Simulation summary

r2SCAN on HSE06 geometries run on gallium nitride (GaN), (Cd_Ga–Sn_Ga) defect complex, charge +1, spin 1/2, about Cs symmetry, nucleus: Ga with 4 N at 1.93 to 1.95 Å, 1.95 Å from the atom with the most spin, mean of 2 alike (remark: the isotropic part lacks core polarization; in a test radical the isotropic part was over 25% off the all-electron value) finished: gallium-69 contact hyperfine constant = -71.7 MHz, anisotropic part (A∥ − a_iso)/2 of the ⁶⁹Ga hyperfine interaction = 1.82 MHz